Computed values

Crystal; Symmetry; Case; lab value; Method; Remark; Result
V8Ga2C3N3; No. 164; Fe_Ga defect, doped with 16.7% iron; -; PBEsol; -; "density of states within about 0.4 eV of the Fermi energy 0.592 states/eV per atom; spin polarization ratio near the Fermi energy -4.44 %; total spin magnetic moment of the cell 2.4 μ_B; largest local spin magnetic moment μ_spin 2.518 μ_B"
Ga7AlN5P3; No. 156; O_N defect (site 5 of 5), 1/15 substitution; -; HSE06; -; energy of substitution -1.15 eV
zinc-blende GaSb; -; Li_Ga defect, 1/16 substitution; undoped GaSb (F-43m): band gap = 0.73 eV (298 K); HSE06; -; "computed largest E_g near the Fermi energy 0.779 eV; computed energy of the lowest unoccupied state relative to the highest occupied state 0.000 eV"
MgHf3Pd4; No. 123; neutral Va_Mg defect, 32-atom supercell; -; r²SCAN; -; "mean outward displacement of first-shell atoms from the defect site 0.131 Å; largest atomic shift in the host crystal 0.242 Å"
eulytite (Bi4Si3O12); -; Rh_Si defect, 1/6 substitution; -; PBEsol; -; energy of substitution 8.95 eV
rock-salt SnTe; Fm-3m; Mo substituting for Sn, 1 in 16; -; r²SCAN; -; "total spin magnetic moment of the cell 4 μ_B; largest local spin magnetic moment μ_spin 3.125 μ_B"
Ca2Pt2Pd2P3; No. 119; neutral Pd_P defect (4-fold site), 36-atom supercell; -; rev-vdW-DF2; -; density of states within about 0.4 eV of the Fermi energy 0.400 states/eV per atom
Au2Cu3Al2; -; (001) thin film, approximately 13 Å thick, indexed in the unit cell of the ordered structure; -; BLYP; -; E_vac − E_F 3.73 eV
CsZnInP2 (110); No. 12; 11.9 Å thick layer; -; HISS+SOC; -; electron affinity 2.08 eV
Ga4BP5; No. 160; neutral Va_P defect (site 1 of 5), 40-atom supercell; -; HSE06; -; "computed largest E_g near the Fermi energy 0.567 eV; computed energy of the lowest unoccupied state relative to the highest occupied state 0.567 eV; total spin magnetic moment of the cell 1 μ_B; largest local spin magnetic moment μ_spin 0.220 μ_B"
Ca2V2O7; No. 12; -; -; PBEsol+U; doubtful; reciprocal of the direction-averaged inverse hole effective mass 3.064 m0
HfSi2; No. 11; -; -; PBEsol; -; K_0 139 GPa
Y8AuGe5; No. 82; -; -; r2SCAN+SOC; -; density of states within about 0.4 eV of the Fermi energy 0.456 states/eV per atom
NiAu7; No. 225; Pt_Au defect (next to 10 Au and 2 Ni), 1/28 substitution; -; r²SCAN; -; energy of substitution 0.00 eV
CsScHgF6; No. 149; O_F defect, doped with 16.7% oxygen; -; PBEsol; -; "total spin magnetic moment of the cell 1 μ_B; largest local spin magnetic moment μ_spin 0.783 μ_B"
Fr2NbF6; P-3m1; neutral Fr interstitial, 27-atom cell; -; rMS-RPBEl; -; density of states within about 0.4 eV of the Fermi energy 0.594 states/eV per atom
Ru7B3; No. 186; P_B defect, 1/12 substitution; -; vdW-DF2; -; density of states within about 0.4 eV of the Fermi energy 0.899 states/eV per atom
Zr6N5O; C2/m; (010) surface, 14.5 Å film; -; TM; -; density of states within about 0.2 eV of the Fermi energy 0.488 states/eV per atom
WRhNi6; I4/mmm; (100) surface, 7.3 Å film; -; HSE06; -; "density of states within about 0.2 eV of the Fermi energy 0.342 states/eV per atom; spin polarization ratio near the Fermi energy 25.84 %; largest local spin magnetic moment μ_spin 1.038 μ_B"
ordered Sr2AsCl0.5Br0.5; No. 10; -; -; PET-OMAD-S (machine-learned potential); -; K_0 30 GPa
CaLa2Cu2O6; I4/mmm; (101) surface, 11.1 Å film; -; r2SCAN+D3(BJ); -; surface energy per unit area 1.33 J/m²
TiTaWMo; No. 216; Mn_Mo defect, 1/8 substitution; -; PBEsol; -; density of states within about 0.4 eV of the Fermi energy 1.132 states/eV per atom
Ca5LaN4 (010); No. 12; 7.2 Å thick layer; -; PBEsol; -; density of states within about 0.2 eV of the Fermi energy 0.307 states/eV per atom
Sn2PtSe6; No. 162; 2D sheet, 2 monolayers; -; optB88-vdW; -; computed band gap 1.13 eV
CoSn2; No. 140; Pb_Sn defect, 1/16 substitution; -; LDA; -; density of states within about 0.4 eV of the Fermi energy 0.587 states/eV per atom
Zr5Te4; No. 87; B_Te defect, 1/12 substitution; -; r2SCAN+SOC; doubtful: it includes the strain energy of another functional's geometry; energy of substitution 2.75 eV
ordered Rb0.5Cs0.5Au2P; No. 22; -; -; HSE06; -; median optical transition energy 3.561 eV
InGaAlSb3 (110); No. 38; 8.2 Å thick layer; -; r²SCAN; doubtful: it includes the strain energy of another functional's geometry; surface energy per unit area 0.38 J/m²
Sc3Cu3SiGe2; No. 157; Pt_Cu defect, 1/9 substitution; -; PET-OMAD-S (machine-learned potential); -; energy of substitution -1.29 eV
Nb3ZnIn2; No. 123; -; -; r²SCAN; -; atomic volume 18.2 Å³/atom
Al2GeO5 (001); No. 63; 14.2 Å thick layer; -; vdW-DF3-opt2; doubtful: it includes the strain energy of another functional's geometry; surface energy per unit area 1.74 J/m²
GaAl2As3; No. 156; Ge_As defect (next to 1 Al and 3 Ga), 1/12 substitution; -; AM05; -; "computed largest E_g near the Fermi energy 0.909 eV; computed energy of the lowest unoccupied state relative to the highest occupied state 0.000 eV"